First-principles data

Crystal  Symmetry  System  Method  Remark  Result  experimental value
anatase HfO2  I41/amd  (110) surface, 7.1 Å film  DFT-PBE  -  calculated bandgap 3.3 eV  HfO2 (phase not stated): band gap = 6.0 eV (gate oxide)
TlAs  F-43m, cubic  (110)-oriented surface, 13.5 Å film  MACE-MPA-0 (machine-learned potential)  -  surface formation energy 0.3 J/m2  -
TiCoNiSi<sub>6</sub>  P3m1, trigonal  Ga<sub>Si</sub> (next to 3 Co, 1 Ni and 6 Si), 16.7% Ga  DFT (LDA)  -  electronic DOS in a window of about ±0.4 eV centered on the Fermi energy 0.348 states/eV per atom  -
Ge2BiSbTe5  Cm  -  MACE-MPA-0 (machine-learned potential)  without LO-TO splitting  top zone-centre optical mode 156 cm-1  -
SrCd<sub>2</sub>P<sub>2</sub>  -  thin film exposing the (0001) face, about 15 Å thick (on the ordered crystal's own axes)  HSE06@PBE  -  electron affinity χ 3.2 eV  -
ordered In<sub>0.5</sub>Ga<sub>0.5</sub>P  P3m1, trigonal  neutral V<sub>P</sub> (next to 1 Ga and 3 In), 36-atom cell  DFT (LDA)  doubtful  total magnetization of the cell 0.238 Bohr magnetons; largest local spin magnetic moment μ<sub>spin</sub> 0.033 Bohr magnetons  -
AlAuPt10AsP  Pmm2  -  DFT-r2SCAN  -  electronic DOS in a window of about ±0.4 eV centered on the Fermi energy 0.437 states/eV per atom  -
Ge<sub>2</sub>BiSb<sub>3</sub>Te<sub>8</sub>  P1, triclinic  neutral Cu<sub>i</sub>, 28-atom cell  AM05  -  calculated gap between the highest occupied and lowest unoccupied levels 0.000 eV  -
SnGe<sub>2</sub>SeTe<sub>2</sub>  P3m1, trigonal  -  LAK  -  reciprocal of the direction-averaged inverse hole effective mass 0.187 m₀  -
WMoTe4  P-6m2  As substituting for Te (next to 3 W), 1 in 16  rVV10  -  ΔE<sub>sub</sub> 0.5 eV  -
WC-type vanadium mononitride  P-6m2, hexagonal  (11-20)-oriented surface, 8.2 Å film  DFT-PBE  -  surface formation energy 3.2 J/m2  -
AlB2-type tantalum diboride  -  neutral H<sub>i</sub>, 24-atom cell  DFT-PBEsol  -  electronic DOS in a window of about ±0.4 eV centered on the Fermi energy 0.306 states/eV per atom  -
lithium fluoride  I4/mmm, tetragonal  neutral H<sub>i</sub>, under +0.5% of biaxial strain in the (001) plane, 32-atom cell  PBE0@PBE  doubtful  calculated widest band gap in the vicinity of the Fermi level 4.992 eV  undoped LiF (Fm-3m): band gap = 13.6 eV (direct, at zone centre)
KScSTe  R3m, rhombohedral  neutral Sc<sub>i</sub>, 28-atom cell  DFT-PBE  doubtful: the moment doesn't fit the electron count, so bands are partly filled on this k-mesh  total magnetization of the cell 2.783 Bohr magnetons; largest local spin magnetic moment μ<sub>spin</sub> 0.386 Bohr magnetons  -
ordered Hf<sub>0.25</sub>Zr<sub>0.25</sub>Ti<sub>0.5</sub>S<sub>2</sub>  Pm, monoclinic  Ta<sub>Ti</sub> (site 1 of 2), 1 in 4  DFT-PBEsol  doubtful: the moment doesn't fit the electron count, so bands are partly filled on this k-mesh  total magnetization of the cell 0.813 Bohr magnetons; largest local spin magnetic moment μ<sub>spin</sub> 0.239 Bohr magnetons  -
NbWSTe<sub>3</sub>  P3m1, trigonal  neutral V<sub>W</sub>, 24-atom cell, from the pure elements  PET-OMAD-S (machine-learned potential)  doubtful: it includes the strain energy of another functional's geometry  defect formation enthalpy ΔH<sub>f</sub> 2.7 eV  -
AuCuSn<sub>2</sub>  P-6m2, hexagonal  Pb<sub>Sn</sub> (next to 6 Au), 1 in 16  rev-vdW-DF2  doubtful  electronic DOS in a window of about ±0.4 eV centered on the Fermi energy 0.308 states/eV per atom  -
BaMg<sub>2</sub>  P6<sub>3</sub>/mmc, hexagonal  (10-10)-oriented surface, 5.6 Å film  AM05  doubtful  electronic DOS in a window of about ±0.2 eV centered on the Fermi energy 0.788 states/eV per atom  -
Bi<sub>2</sub>SbAsS<sub>4</sub>I<sub>4</sub>  Pm, monoclinic  -  PET-OMat-S+D3(BJ) (machine-learned potential)  -  frequency of the highest optical mode at Γ in the computed cell 351.9 cm-1  -
MnP-type platinum silicide  -  neutral Si<sub>Pt</sub>, 32-atom cell  DFT-PBE  -  mean radial shift ⟨Δr⟩ of the defect's first neighbours (negative if inward) 0.019 Å; largest displacement of a host atom 0.259 Å  -
Fe3NiP2  Pmn21  (100) surface, 3.5 Å film  WC  doubtful: it includes the strain energy of another functional's geometry  surface formation energy 2.3 J/m2  -
HfZr<sub>2</sub>SiO<sub>8</sub>  I-4, tetragonal  neutral O<sub>i</sub>, 24-atom cell  DFT-PBE  -  calculated widest band gap in the vicinity of the Fermi level 4.093 eV; calculated gap between the highest occupied and lowest unoccupied levels 4.093 eV  -
HfTi<sub>2</sub>N<sub>3</sub>  Immm, orthorhombic  (001)-oriented surface, 18.5 Å film  DFT-PBE  -  average nearest-neighbor distance 2.130 Å; geometric slab thickness excluding atomic radii 16.91 Å; shortest interatomic distance 2.027 Å  -
La2NiSnO6  P21/c  -  CHGNet 0.3.0 (machine-learned potential)  without LO-TO splitting  top zone-centre optical mode 575 cm-1  -
defect stannite zinc indium selenide  -  -  DFT-PBEsol  -  reciprocal of the direction-averaged inverse hole effective mass 0.214 m₀  -
Zr<sub>3</sub>Zn  P6<sub>3</sub>/mmc, hexagonal  -  DFT-PBEsol  -  electronic DOS in a window of about ±0.4 eV centered on the Fermi energy 1.005 states/eV per atom; mixing enthalpy (reference states: Zr and Zn, both in space group P63/mmc) -111.1 meV atom⁻¹  -
ordered AlSb<sub>0.5</sub>P<sub>0.5</sub>  P-4m2, tetragonal  -  PET-OMAD-S (machine-learned potential)  -  frequency of the highest optical mode at Γ in the computed cell 385.2 cm-1; energy of mixing ΔE<sub>mix</sub> (reference states: AlSb and AlP, both in space group F-43m) 58.87 meV atom⁻¹  -
α-SnO  P4/nmm  sheet, 1 layer  DFT (LDA)  -  energy of cleavage 0.6 J/m2  -
rocksalt yttrium bismuthide  -  (110)-oriented surface, 8.8 Å film  DFT (LDA)  -  electronic DOS in a window of about ±0.2 eV centered on the Fermi energy 0.312 states/eV per atom  -
bismuth(III) telluride  R-3m, rhombohedral  isolated sheet, 1 layer  PBE+D3(BJ)  -  electron affinity χ 4.3 eV  Bi2Te3 (R-3m): electron affinity = 5.2 eV
ordered In<sub>0.875</sub>Ga<sub>0.125</sub>As<sub>0.125</sub>Sb<sub>0.875</sub>  P1, triclinic  neutral Ga<sub>In</sub> (site 3 of 7), 32-atom cell  DFT-PBEsol  -  mean radial shift ⟨Δr⟩ of the defect's first neighbours (negative if inward) -0.122 Å; largest displacement of a host atom 0.173 Å  -
YScIn2N4  Pmm2  -  PET-MAD-S 1.6 (machine-learned potential)  -  B<sub>0</sub> 182 GPa  -